Simulation summary

PBEsol run on yttrium iron carbide Y₂FeC in Immm, ferromagnetic finished: mean atomic volume = 20.1 Å^3/atom
PBEsol run on AgIn in P4mm, started as P4mm finished: mean atomic volume = 20.1 Å^3/atom
rev-vdW-DF2 run on Te₃Bi₄ in R3̄m finished: mean atomic volume = 35.0 Å^3/atom
PBEsol run on Ta₅CN₄ in R3̄m finished: mean atomic volume = 10.6 Å^3/atom
PBEsol run on SnSi₄C in Imm2, biaxial ε∥ = -1.2%, (001) plane finished: mean atomic volume = 18.0 Å^3/atom
r2SCAN run on SrRuTeO₆ in P312 finished: mean atomic volume = 14.2 Å^3/atom
PBEsol run on ordered Ta₀.₂₅Nb₀.₇₅CoP in Pm finished: mean atomic volume = 12.4 Å^3/atom
HSE06 run on intermetallic Mn₅Ga₂Sn in I4̄m2 (remark: not the ground state) finished: mean atomic volume = 17.7 Å^3/atom